Calculated properties

[r²SCAN] indium zinc oxide (amorphous, 1 In per 2 Zn), Zn atom (neighbours O at 1.99, 2.00 and 2.01 Å; H at 1.61 Å; nearest metal Zn at 3.05 Å; 1.61 Å from the defect) at interstitial H (charge -1; as H on metal; nearest metals Zn at 1.6 Å, Zn at 1.8 Å, Zn at 2.5 Å, In at 2.9 Å and Zn at 3.3 Å) (remark: such values missed their lab check; a learned potential made the glass; usually not the lowest form at this charge; the sign means little, as η is near 1): ⁶⁷Zn NMR quadrupolar coupling parameter C_Q = 10.0 MHz, electric-field-gradient (EFG) asymmetry η = 0.91
[r²SCAN] amorphous indium gallium zinc oxide with an atomic ratio of In:Ga:Zn = 10:1:1, Zn atom (bonded to 4 O; 3.64 Å from the defect) at interstitial H (charge -1; as H on metal; nearest metals In at 1.9 Å, In at 2.0 Å, Zn at 2.5 Å, In at 3.0 Å and In at 3.6 Å) (remark: such values missed their lab check; a learned potential made the glass; usually not the lowest form at this charge): ⁶⁷Zn NMR quadrupolar coupling parameter C_Q = 21.6 MHz, electric-field-gradient (EFG) asymmetry η = 0.68
[LAK on r2SCAN geometries] gallium zinc oxide (amorphous, 2 Ga per 1 Zn), Zn atom (bonded to 4 O at 1.91 to 2.01 Å), defect-free, quenched sample 6 (remark: such values missed their lab check; a learned potential made the glass): ⁶⁷Zn NMR quadrupolar coupling parameter C_Q = -13.1 MHz
[HSE06 on r2SCAN geometries] indium zinc oxide (amorphous, 1 In per 3 Zn), Zn atom (bonded to 3 O; to 4 O without the defect; 2.26 Å from the defect) at an O vacancy holding one H (charge -1; as H on metal; the missing O was bonded to 1 In and 3 Zn; nearest metals Zn at 1.5 Å, Zn at 1.9 Å, In at 2.2 Å, Zn at 2.7 Å and Zn at 2.9 Å) (remark: such values missed their lab check; a learned potential made the glass; it may ionize in a larger cell; metals trap two of the electrons, and in HSE06 such forms are almost never as stable as charge +1): ⁶⁷Zn NMR quadrupolar coupling parameter C_Q = 45.9 MHz
[r²SCAN] InGaZnO₄ (amorphous, quench rate = 3 K/ps), Zn atom (neighbours O at 1.97, 2.03 and 2.05 Å; H at 1.62 Å; nearest metal Zn at 2.77 Å; 1.62 Å from the defect) at an O vacancy with one H 2.2 Å away (charge -1; as H on metal; the missing O was bonded to 2 Ga and 1 Zn; the metals nearest to the vacant site are Ga at 1.6 Å, Ga at 1.6 Å, Zn at 2.1 Å, Ga at 3.2 Å and Zn at 3.4 Å) (remark: such values missed their lab check; a learned potential made the glass; metals trap two of the electrons, and in HSE06 such forms are almost never as stable as charge +1): ⁶⁷Zn NMR quadrupolar coupling parameter C_Q = -22.2 MHz, electric-field-gradient (EFG) asymmetry η = 0.69
[r²SCAN] amorphous In-Ga-Zn oxide (In:Ga:Zn = 5:1:6), Zn atom (bonded to 4 O; 3.44 Å from the defect) at an O vacancy with one H 2.5 Å away (charge -1; as H on metal; the missing O was bonded to 2 In and 2 Zn; the metals nearest to the vacant site are In at 1.6 Å, In at 1.9 Å, In at 2.5 Å, Zn at 2.5 Å and Zn at 2.8 Å) (remark: such values missed their lab check; a learned potential made the glass; it may ionize in a larger cell; metals trap two of the electrons, and in HSE06 such forms are almost never as stable as charge +1; includes a lasting rearrangement of the glass; the sign means little, as η is near 1): ⁶⁷Zn NMR quadrupolar coupling parameter C_Q = 14.5 MHz, electric-field-gradient (EFG) asymmetry η = 0.95
[LAK on r2SCAN geometries] amorphous In-Ga-Zn oxide (In:Ga:Zn = 1:3:2), Zn atom (neighbours O at 1.93, 1.94, 1.97 and 2.03 Å; nearest metal Ga at 2.83 Å; 3.93 Å from the defect) at interstitial H (charge +1; as a hydroxyl; nearest metals Ga at 2.4 Å, In at 2.5 Å, In at 2.5 Å, Zn at 2.7 Å and Ga at 2.9 Å) (remark: such values missed their lab check; a learned potential made the glass): ⁶⁷Zn NMR quadrupolar coupling parameter C_Q = 16.5 MHz, electric-field-gradient (EFG) asymmetry η = 0.66
[r²SCAN] amorphous indium gallium zinc oxide with an atomic ratio of In:Ga:Zn = 1:1:2, Zn atom (with a share of the trapped electrons; neighbours O at 1.96, 2.03 and 2.06 Å; nearest metal Zn at 2.50 Å; 1.63 Å from the defect) at an O vacancy (charge 0; the missing O was bonded to 1 In and 2 Zn; nearest metals Zn at 1.6 Å, Zn at 1.6 Å, In at 2.1 Å, Zn at 2.8 Å and In at 3.0 Å) (remark: such values missed their lab check; a learned potential made the glass): ⁶⁷Zn NMR quadrupolar coupling parameter C_Q = 18.0 MHz, electric-field-gradient (EFG) asymmetry η = 0.49
[r2SCAN with semicore states] gallium zinc oxide (amorphous, 1 Ga per 2 Zn), Zn atom (bonded to 4 O at 1.90 to 2.13 Å), defect-free, quenched sample 7 (remark: such values missed their lab check; a learned potential made the glass): ⁶⁷Zn NMR quadrupolar coupling parameter C_Q = 26.6 MHz
[LAK on r2SCAN geometries] indium zinc oxide (amorphous, 1 In per 1 Zn), Zn atom (bonded to 4 O; 3.65 Å from the defect) at an O vacancy (charge 0; the missing O was bonded to 4 In; nearest metals In at 1.4 Å, In at 2.0 Å, In at 2.4 Å, In at 2.5 Å and Zn at 3.3 Å) (remark: such values missed their lab check; a learned potential made the glass): ⁶⁷Zn NMR quadrupolar coupling parameter C_Q = -21.3 MHz
[LAK on r2SCAN geometries] amorphous indium gallium zinc oxide with an atomic ratio of In:Ga:Zn = 1:4:1, Zn atom (bonded to 5 O at 1.89 to 2.34 Å), defect-free, quenched sample 5 (remark: such values missed their lab check; a learned potential made the glass): ⁶⁷Zn NMR quadrupolar coupling parameter C_Q = -27.2 MHz
[r2SCAN with semicore states] indium zinc oxide (amorphous, 2 In per 1 Zn), Zn atom (bonded to 4 O at 1.90 to 2.11 Å), defect-free, quenched sample 7 (remark: such values missed their lab check; a learned potential made the glass; the sign means little, as η is near 1): ⁶⁷Zn NMR quadrupolar coupling parameter C_Q = 22.7 MHz
[r²SCAN] gallium zinc oxide (amorphous, 5 Ga per 1 Zn), Zn atom (bonded to 4 O; 2.76 Å from the defect) at interstitial H (charge -1; as H on metal; nearest metals Ga at 1.6 Å, Zn at 2.2 Å, Zn at 2.8 Å, Ga at 2.9 Å and Ga at 3.0 Å) (remark: such values missed their lab check; a learned potential made the glass; usually not the lowest form at this charge): ⁶⁷Zn NMR quadrupolar coupling parameter C_Q = 21.2 MHz, electric-field-gradient (EFG) asymmetry η = 0.05
[r2SCAN with semicore states] amorphous indium gallium zinc oxide with an atomic ratio of In:Ga:Zn = 2:1:3, Zn atom (bonded to 5 O at 1.95 to 2.16 Å), defect-free, quenched sample 4 (remark: such values missed their lab check; a learned potential made the glass): ⁶⁷Zn NMR quadrupolar coupling parameter C_Q = 10.6 MHz
[LAK on r2SCAN geometries] gallium zinc oxide (amorphous, 1 Ga per 5 Zn), Zn atom (bonded to 4 O; 3.85 Å from the defect) (the lower in coupling of 2 such) at an O vacancy (charge 0; the missing O was bonded to 4 Zn; nearest metals Zn at 1.3 Å, Zn at 1.7 Å, Zn at 1.8 Å, Zn at 2.9 Å and Zn at 3.5 Å) (remark: such values missed their lab check; a learned potential made the glass): ⁶⁷Zn NMR quadrupolar coupling parameter C_Q = 19.5 MHz
[LAK on r2SCAN geometries] indium zinc oxide (amorphous, 5 In per 1 Zn), Zn atom (bonded to 3 O; to 4 O without the defect; 3.85 Å from the defect) at an O vacancy (charge +2; the missing O was bonded to 2 In and 2 Zn; nearest metals Zn at 2.3 Å, In at 2.4 Å, In at 2.4 Å, Zn at 2.7 Å and In at 3.8 Å) (remark: such values missed their lab check; a learned potential made the glass): ⁶⁷Zn NMR quadrupolar coupling parameter C_Q = 57.2 MHz
[r2SCAN with semicore states] amorphous In-Ga-Zn oxide (In:Ga:Zn = 1:2:1), Zn atom (bonded to 5 O at 1.88 to 2.36 Å), defect-free, quenched sample 7 (remark: such values missed their lab check; a learned potential made the glass): ⁶⁷Zn NMR quadrupolar coupling parameter C_Q = -21.6 MHz
[LAK on r2SCAN geometries] amorphous indium gallium zinc oxide with an atomic ratio of In:Ga:Zn = 3:1:2, Zn atom (bonded to 4 O and 1 H; to 4 O without the defect; 1.90 Å from the defect) at two interstitial H from a split H2 (charge 0; as one H on metal and a hydroxyl; the metals nearest to either H are Zn at 1.6 Å, Zn at 1.9 Å, Ga at 2.3 Å, Zn at 2.5 Å and In at 2.7 Å) (remark: such values missed their lab check; a learned potential made the glass; includes a lasting rearrangement of the glass): ⁶⁷Zn NMR quadrupolar coupling parameter C_Q = -29.1 MHz
[r²SCAN] amorphous indium gallium zinc oxide with an atomic ratio of In:Ga:Zn = 1:3:6, Zn atom (bonded to 3 O; to 4 O without the defect; 2.71 Å from the defect) at an O vacancy holding one H (charge +1; as H on metal; the missing O was bonded to 4 Zn; nearest metals Zn at 1.8 Å, Zn at 2.1 Å, Zn at 2.7 Å, Zn at 2.8 Å and Ga at 3.5 Å) (remark: such values missed their lab check; a learned potential made the glass): ⁶⁷Zn NMR quadrupolar coupling parameter C_Q = 50.4 MHz, electric-field-gradient (EFG) asymmetry η = 0.72
[LAK on r2SCAN geometries] amorphous indium gallium zinc oxide with an atomic ratio of In:Ga:Zn = 1:1:4, Zn atom (bonded to 4 O; 3.60 Å from the defect) at an O vacancy holding two H (charge +2; as one H on metal and a hydroxyl; the missing O was bonded to 1 In, 1 Ga and 2 Zn; nearest metals Ga at 1.9 Å, Zn at 2.0 Å, In at 2.6 Å, Ga at 3.3 Å and Zn at 3.5 Å) (remark: such values missed their lab check; a learned potential made the glass; the structure isn't a minimum in HSE06): ⁶⁷Zn NMR quadrupolar coupling parameter C_Q = -28.7 MHz
[LAK on r2SCAN geometries] amorphous indium gallium zinc oxide with an atomic ratio of In:Ga:Zn = 2:1:2, Zn atom (bonded to 4 O; 2.50 Å from the defect) at two interstitial H from a split H2 (charge 0; as one H on metal and a hydroxyl; the metals nearest to either H are In at 1.9 Å, Zn at 2.4 Å, Zn at 2.4 Å, Zn at 2.5 Å and Zn at 2.5 Å) (remark: such values missed their lab check; a learned potential made the glass): ⁶⁷Zn NMR quadrupolar coupling parameter C_Q = -25.0 MHz
[LAK on r2SCAN geometries] gallium zinc oxide (amorphous, 1 Ga per 1 Zn), Zn atom (bonded to 4 O at 1.85 to 2.12 Å), defect-free, quenched sample 4 (remark: such values missed their lab check; a learned potential made the glass): ⁶⁷Zn NMR quadrupolar coupling parameter C_Q = 26.7 MHz
[HSE06 on r2SCAN geometries] amorphous indium gallium zinc oxide with an atomic ratio of In:Ga:Zn = 2:3:1, Zn atom (bonded to 5 O; 2.94 Å from the defect) at an O vacancy holding one H (charge +1; as H on metal; the missing O was bonded to 2 In and 2 Ga; nearest metals In at 2.1 Å, Ga at 2.2 Å, Ga at 2.4 Å, In at 2.5 Å and Zn at 2.9 Å) (remark: such values missed their lab check; a learned potential made the glass; the sign means little, as η is near 1): ⁶⁷Zn NMR quadrupolar coupling parameter C_Q = 10.4 MHz
[LAK on r2SCAN geometries] amorphous In-Zn oxide (In:Zn = 1:5), Zn atom (bonded to 5 O; 3.49 Å from the defect) at an O vacancy (charge +2; the missing O was bonded to 2 In and 2 Zn; nearest metals In at 2.2 Å, Zn at 2.2 Å, In at 2.4 Å, Zn at 2.5 Å and Zn at 3.2 Å) (remark: such values missed their lab check; a learned potential made the glass; the structure isn't a minimum in HSE06): ⁶⁷Zn NMR quadrupolar coupling parameter C_Q = 30.5 MHz